## RbRa2Ni2F9 (R3m), at 300 K
r2SCAN+U results
median free path of the heat carriers: 18 nm
median group velocity of heat-carrying phonons: 2.0 km/s
median lifetime of heat-carrying phonons: 7.7 ps

## SiN2 (Pa-3)
r2SCAN results
calculated minimum direct energy gap: 6.36 eV

## InNbO3 (R-3)
r2SCAN+rVV10 results
energy above the convex hull: 87 meV atom⁻¹
E_coh: 5.90 eV atom⁻¹
density: 5.05 g/cm³

## NbP2S8 (P-4n2), at 300 K
r2SCAN results
median free path of the heat carriers: 47 nm
median group velocity of heat-carrying phonons: 1.5 km/s
median lifetime of heat-carrying phonons: 24 ps